Calculated properties

amorphous SiO$_{2}$ film with TiN(001) top and bottom electrodes and 1.7 × 10¹⁴ cm⁻² of extra oxygen, Si atom (bonded to 3 O at 1.62 to 1.68 Å and 1 Si at 2.46 Å; 1.4 Å from the defect's centre; 3.5 Å into the amorphous SiO2 from the electrode's outer plane) at an O vacancy (3.9 Å into the amorphous SiO2 from the electrode's outer plane) in a stack; PBEsol ΔSCF on r2SCAN geometries (remark: atoms' shifts narrowly missed their lab check; one small model of the interface; the oxide's binding energies are probably too high); Si 2p CEBE (zero at E$_{F}$, scale calibrated to one measured line) 102.29 eV
hexagonal La2O3 (space group P-3m1), F on O's site next to a vacancy of O, in its lowest form at each charge; r²SCAN (remark: the spin is unsure; not checked against measurements); (1-/2-) defect level above the top of the valence band 4.14 eV; pressure coefficient of the (-1/-2) charge transition level with respect to the valence band edge 17 meV/GPa; rate of change with pressure of E$_{C}$ − E$_{T}$ for the (-1/-2) level -15 meV/GPa
zinc-blende Si$_{0.5}$Ge$_{0.5}$, substitutional yttrium impurity at the silicon site (Y$_{Si}$), an ordered alloy, charge 0, spin 1/2, about Cs symmetry, nucleus: Ge with 4 Si at 2.39 to 2.42 Å, 3.19 Å from the atom with the most spin, mean of 2 alike; DD-PBE0 on HSE06 geometries (remark: sensitive to the k-mesh; rough, as it's sensitive to the k-mesh; the isotropic part lacks core polarization); isotropic ⁷³Ge hyperfine constant -6.94 MHz; ⁷³Ge axial hyperfine parameter b (defined by A∥ = a + 2b) -0.78 MHz
amorphous Ga-Zn-O with Ga:Zn = 1:1, O atom (of a hydroxyl; neighbours Zn at 1.94 Å (which has 4 O), Zn at 2.08 Å (4 O), Zn at 2.20 Å (4 O); H at 0.968 Å; 0.97 Å from the defect) at interstitial H (charge +1; as a hydroxyl; nearest metals Zn at 2.3 Å, Zn at 2.4 Å, Zn at 2.4 Å, Zn at 2.6 Å and Ga at 3.6 Å), 1 eV broadening, energy scale calibrated to ZnO's measured peak; r2SCAN with a full core hole (remark: such values missed their lab check; a learned potential made the glass); O K-edge onset energy (σ = 0.25 Mb) 533.37 eV; center of gravity of the O K-edge absorption from 528 to 548 eV 539.16 eV; 1st peak energy in O K-XANES (of 2 peaks) 535.9 eV; O K-edge NEXAFS peak energy (2nd peak out of 2) 541.2 eV
Al$_{2}$SiO$_{5}$ in the amorphous state, one Ne atom, at one cell's lowest site, centred 2.49 Å from the nearest atom of the undisturbed glass, closest contact Ne to O 2.69 Å; r2SCAN on r2SCAN+rVV10 geometries (remark: not checked against measurements; a learned potential made the glass; bonds of the glass change; counted from a lower form of the glass); solution energy (relative to the free gas, negative if bound) 0.14 eV
hydroxylated wurtzite ZnO(0001) surface with 5.6 OH per nm² in bridge sites, surface O atom (bonded to H and 2 Zn; donating an H bond to O; 0.2 Å above the adsorbate-free surface's top heavy atom) beside reacted iPrOH (split into C3H7O (on Zn) and H (on O)), coverage 0.92 per nm²; HSE06 ΔSCF on r2SCAN+rVV10 geometries (remark: the slab has an unscreened polarization field; the slab's own field lowers the top's lines by roughly 0.2 eV against the substrate's; other products may be lower); binding energy E$_{b}$ of the oxygen 1s level with respect to the vacuum level of the surface without adsorbates (calibrated to one measured line) 533.33 eV; O 1s core-level shift with respect to the substrate line 0.21 eV
Ru (space group Fm$\bar{3}$m), in tension along [221], other stresses relaxed; r²SCAN; ρv² of the slowest elastic wave at 2.5% elongation 115.6 GPa
HfZrO4 (space group Pc), W on Hf's site next to interstitial H, net spin 1 μB at charge -2 and 0 μB at charge -3, in a metastable form at charge -3; r²SCAN (remark: this method missed its lab check); (2-/3-) defect level above the top of the valence band 4.46 eV; (2-/3-) defect level below the bottom of the conduction band 0.01 eV
OH on Se's site in free-standing monolayer SnSe (puckered); dielectric-dependent range-separated hybrid r2SCAN; favoured charge state q for E$_{F}$ in the middle of the gap 1 e; largest stable q (signed) 1 e; lowest stable charge state -1 e
amorphous Ga-Zn-O with Ga:Zn = 5:1, O atom (bonded to 3 Ga; 2.89 Å from the defect) at interstitial H (charge +1; as a hydroxyl; nearest metals Ga at 2.4 Å, Ga at 2.4 Å, Ga at 2.8 Å, Zn at 2.9 Å and Ga at 3.0 Å); HSE06 on r2SCAN geometries (remark: such values missed their lab check; a learned potential made the glass); ¹⁷O C_Q 6.31 MHz
a single Bi adatom at an A step (with a square microfacet) of Pd(111); transition-state theory on r2SCAN+rVV10 with PBEsol's prefactor (remark: this method missed its lab check on barriers; the slab's magnetism may be an artefact; only a scale, as the barrier is under 3 kT); intralayer hop rate per path on the terrace, 250 °C 1.4e+11 s⁻¹; intralayer hop rate per path on the terrace, 400 °C 2.3e+11 s⁻¹
CuZn (space group Pm-3m), cleavage on the (111) plane, cut between atomic planes 0.84 Å apart, with Zn outermost on one side and Cu on the other; PBEsol on rescaled r2SCAN geometries (remark: not checked against measurements); unrelaxed cleavage energy (total for both faces) 3.71 J/m2; σ$_{max}$ of the rigid traction–separation curve (estimated at the r²SCAN peak position) 19.9 GPa
amorphous SrTiO3, reaction Sr-O + NH3 → Sr-NH2 + H-O of one molecule with one Sr-O bond, at one 2.79 Å bond picked as typical, with the attacked Sr bonded to 8 O, and the leaving O to 3 Ti and 2 Sr at angles of 75°, 83°, 88° and 161° to the bond; r2SCAN+rVV10 (remark: barely checked against measurements; a learned potential made the glass; other bonds change too; probably about 0.2 eV too low, to judge by coupled cluster on molecules; the search is unsure in glasses with a metal; the attacked bond doesn't fully break); reaction barrier measured from the free molecule and the empty glass 1.66 eV; energy barrier relative to the most stable pre-reaction complex at the bond 0.58 eV
amorphous SiO2 with 4.1 Si-CH3 per nm², one impact of a neutral 25 eV Ar atom, incident along the normal, on a line that passes 1.54 Å from O 3.2 Å below the top and 1.40 Å from O 5.8 Å below the top, slab at 0 K, depths below the host's highest atom, negative above it; r2SCAN molecular dynamics (remark: one trajectory, not a mean; a learned potential made the glass); distance from the projectile to the nearest atom at 465.2 fs 3.39 Å
Al$_{7}$BN$_{8}$ (space group Cm), substitutional silicon impurity at the nitrogen site (Si$_{N}$), an ordered alloy, on the 2a site with 1 B + 3 Al neighbours at a mean 1.83 Å; DD-RSH-CAM (remark: a further charge may be stable; this method missed its lab check); upper limit of the stable charge-state range 5 e; minimum stable charge state -1 e
F-covered GaAs(110) at a coverage of 22.2 F atoms/nm², starting from the clean surface, removal of one surface atom as GaF(g), 1.35 nm² cell; r2SCAN+rVV10 (remark: not checked against measurements; a rebuilt layer, which a real surface needn't reach; an upper bound); energy cost of removal at the easiest site found, with any ligands abstracted from the surface 2.77 eV
bare monoclinic ZrO2(-111), ordered monolayer of the phosphonic acid C12H24F3O3P (R-PO(OH)2 → RPO3H* + H*, R = 12,12,12-trifluorododecyl, H* on a surface anion); r2SCAN+rVV10 on rev-vdW-DF2 geometries (remark: this kind of calculation missed its lab check; at one density or more, a proton has passed between the heads, so the equation gives their average form; at one density or more, protons moved, so the layer isn't quite the equation's product); energetically most favourable coverage on a per-molecule basis, of 2.25 and 4.51 2.25 molecules/nm²
Ni(tmeda)Cl$_{2}$* + Al(C$_{2}$H$_{5}$)$_{3}$* → Ni(tmeda)Cl* + Al(C$_{2}$H$_{5}$)$_{3}$Cl* on NiAl(100) (Al-terminated), tmeda: tetramethylethylenediamine; harmonic transition-state theory on RPBE//rev-vdW-DF2 (remark: the barrier may be far too high, as the path may not begin at the reactant's lowest pose); log10 of the forward reaction rate per site in s⁻¹ at unit coverages and 200 °C 5.7; log10 of the forward reaction rate per site in s⁻¹ at unit coverages and 300 °C 7.0; log10 of the forward reaction rate per site in s⁻¹ at unit coverages and 400 °C 7.9; log10 of the backward rate constant in site⁻¹ s⁻¹ at 300 °C and unit coverages 2.9
CH$_{3}$CH(CH$_{2}$)CH$_{3}$ overlayer on the Al/Cu-terminated θ-CuAl$_{2}$(101) surface, 1.41 nm² cell; rev-vdW-DF2 (remark: not checked against measurements); average formation energy per adsorbate at a coverage of 0.7 nm⁻², relative to gas-phase CH$_{4}$ and H$_{2}$ 2.02 eV; average formation energy per adsorbate at a coverage of 1.4 nm⁻², relative to gas-phase CH$_{4}$ and H$_{2}$ 2.01 eV; average formation energy per adsorbate at a coverage of 2.1 nm⁻², relative to gas-phase CH$_{4}$ and H$_{2}$ 1.99 eV; average formation energy per adsorbate at a coverage of 2.8 nm⁻², relative to gas-phase CH$_{4}$ and H$_{2}$ 1.98 eV; average formation energy per adsorbate at a coverage of 3.6 nm⁻², relative to gas-phase CH$_{4}$ and H$_{2}$ 1.98 eV; average formation energy per adsorbate at a coverage of 4.3 nm⁻², relative to gas-phase CH$_{4}$ and H$_{2}$ 1.99 eV
a shorted capacitor of tetragonal (P4mm) PbZr0.5Ti0.5O3 (001) between Ni(001) electrodes, 16 cation planes thick, ending in (Zr,Ti)O2 below and PbO above, ordered alloy, fcc Ni strained to fit the film, single domain; r2SCAN+rVV10 (remark: not checked against measurements; an interface reacted; carriers spilled into the film in r2SCAN+rVV10, so barriers and fields reflect a pinned band edge, not the interface; such voltages were far off in lab checks, mostly with the wrong sign); built-in voltage V$_{bi}$ (top minus bottom electron barrier, D = 0) 0.46 V
ScAl (space group Pm$\bar{3}$m), vacancy-mediated beryllium diffusion, on Al's site, paired with a vacancy of Al; r²SCAN (remark: not checked against measurements; the whole cell distorts, so it may depend on the cell's size; an upper bound; activation energies built on it missed their lab check); 3D migration barrier 2.75 eV; highest saddle-point energy for solute jumps, relative to the most stable solute–vacancy pair 2.56 eV
TaN (space group P-62m), dissolved Rh, rich limits set by the pure elements or spontaneous vacancies, ignoring other compounds; r²SCAN (remark: this method missed its lab check; may not be converged with the cell's size; this route is in doubt); Ta-rich equilibrium activation enthalpy of diffusion via V_Ta, with its most stable site as the zero of energy 6.28 eV; Q (V_Ta mechanism, equilibrium, N-rich, from the most stable site) 3.58 eV
CH$_{3}$CH$_{2}$I* → CH$_{2}$CH$_{2}$I* + H* on Mo(110) precovered with 5.3 I/nm², 1.12 nm² cell; rev-vdW-DF2 (remark: this method missed its lab check on clean surfaces' barriers; the layer rearranges into a higher form than its reference, and a lower one may exist; the barrier may be too high, as the path starts above the reactants' lowest state; the saddle is mainly another motion than the bond's breaking; further bonds break past the saddle); reverse barrier referenced to the products adsorbed separately 0.13 eV
the transition state of the gas-phase protolysis MoH(CH3O)Cp2 + CH3OH → Mo(CH3O)2Cp2 + H2, singlet path; ωB97X-D3(BJ); magnitude of the imaginary wavenumber 1222 1/cm; bond length d_Mo–H of the additional bond between the two reacting species 1.95 Å; Mayer bond index of the additional Mo–H bond joining the two reactants 0.20; net Hirshfeld charge on the first reactant moiety 0.05 e
Si (space group Fd$\bar{3}$m), Be substituting for Si at the 30° Shockley partial, Burgers vector 1/6⟨112⟩, line along ⟨110⟩, glide plane (111), core structure: glide set, with its core atoms paired along the line, one defect per 15.4 Å of line; r²SCAN (remark: this method missed its lab check); dislocation binding energy with the Fermi level at the middle of the band gap, positive if attractive, defect charge -2 in the bulk and -1 at the dislocation core 0.44 eV; dislocation binding energy of the defect with charge 0, positive if attractive 0.74 eV; dislocation binding energy of the defect with charge -1, positive if attractive 0.54 eV; dislocation binding energy of the defect with charge -2, positive if attractive 0.20 eV
alpha-GaN, substitutional calcium impurity at the gallium site adjacent to a substitutional germanium impurity at the gallium site (Ca$_{Ga}$–Ge$_{Ga}$), charge 0, atom: Ca with 4 N at 2.22 to 2.25 Å, part of the defect; r2SCAN ΔSCF (remark: such values missed their lab check, which had only other elements); Ca 2p core-level binding energy shift relative to substitutional Ca on the Ga site in charge state -1 0.52 eV; initial-state component of the Ca 2p XPS chemical shift, referenced to calcium substituting for gallium in the -1 charge state 0.51 eV; final-state screening term in ΔE$_{B}$(Ca 2p) relative to Ca_Ga(q = -1) 0.01 eV
thermal ALD of W on W(110) from WOF4, then H2, doses: 10 Pa for 2 s then 100 Pa for 10 s, with 5 s purges; a mean-field microkinetic model on optB88-vdW//rev-vdW-DF2 (worse than guessing on published processes) (remark: this model missed its lab check; saturation is unsure, as dense layers rebuild the surface; no growth of W; that may be false, as this functional puts deposition too far uphill); net W gain per ALD cycle at a substrate temperature of 100 °C 0.00 atoms/nm²; net W gain per ALD cycle at a substrate temperature of 300 °C 0.00 atoms/nm²; net W gain per ALD cycle at a substrate temperature of 400 °C 0.011 atoms/nm²
Zn- and W-codoped o-Hf$_{0.5}$Zr$_{0.5}$O$_{2}$ (Pca2₁), Zn at 3.12% and W at 3.12% of the cation sublattice, stress-free, one quasi-random Hf15Zr15ZnWO64 cell; r2SCAN+rVV10; V/N$_{cation}$ 33.38 Å3; ⟨δ$_{polar}$⟩ of the anions from fluorite sites 0.281 Å
wurtzite AlN (space group P6$_{3}$mc), substitutional lithium impurity at the aluminum site (Li$_{Al}$), charge +1, spin 3/2, about C3v symmetry, nucleus: Li with 4 N at 2.01 to 2.10 Å, part of the defect, 2.09 Å from the atom with the most spin; HSE; isotropic hyperfine constant a(⁷Li) -1.99 MHz; axial component b of the ⁷Li hyperfine tensor (A∥ = A$_{iso}$ + 2b) -1.08 MHz; ⁷Li quadrupolar coupling constant C$_{Q}$ 0.15 MHz; atomic spin population (Voronoi partitioning) 0.129 electrons; spin-up minus spin-down s occupation in the atom's PAW sphere -0.001 electrons; local p-channel spin population (PAW-sphere projection) 0.019 electrons
amorphous mixed oxide of indium, gallium and zinc in the atomic proportions 1:1:4, In atom (neighbours O at 2.06, 2.08, 2.16, 2.22 and 2.27 Å; nearest metal Zn at 2.98 Å), defect-free, quenched sample 6; LAK ΔSCF on r2SCAN geometries (remark: not checked against measurements; a learned potential made the glass); E$_{B}$(In 3d) − ⟨E$_{B}$(In 3d, defect-free film)⟩ -0.08 eV
β-Ga2O3 (space group C2/m), S on O's site next to S on O's site, charge +1, spin 1/2, on the O site with 3 Ga at a mean 1.91 Å and the O site with 3 Ga at a mean 1.91 Å, about Ci symmetry, nucleus: O with 3 Ga at 1.84 to 1.95 Å, 3.14 Å from the atom with the most spin, mean of 2 alike; r2SCAN on HSE06 geometries (remark: this charge is never the stable one; in a test radical the isotropic part was over 25% off the all-electron value); ¹⁷O hyperfine coupling (A$_{xx}$ + A$_{yy}$ + A$_{zz}$)/3 -7.61 MHz; ¹⁷O dipolar hyperfine coupling T (A∥ = a$_{iso}$ + 2T) -2.57 MHz
transition state of the gas-phase ligand exchange Mo(CH2CHCH2)Cp(CO)2 + SiH3N(CH3)2 → Mo(N(CH3)2)Cp(CO)2 + SiH3CH2CHCH2, singlet path; ωB97X-D3(BJ); magnitude of the imaginary wavenumber 198 1/cm; net Hirshfeld charge on the first reactant moiety 0.24 e